{"formula": "initially bare monoclinic HfO2 (-111) surface after exchanging 6.9 O nm⁻² for 2 F apiece", "case": "1.31 nm² slab cell", "xc": "r²SCAN+rVV10", "shift of the vacuum level from the unmodified surface (against the potential deep in the slab) [eV]": 2.60}
{"formula": "Si(110) terminated with 1 ML H (one per top Si atom) and loaded with 0.8 HCl/nm²", "case": "1.25 nm² slab cell", "xc": "HSE06//r²SCAN+rVV10", "remark": "a rebuilt layer, which a real surface needn't reach; r2SCAN+rVV10 missed its lab check on level shifts", "shift of the vacuum level from the unmodified surface (against the potential deep in the slab) [eV]": 0.22}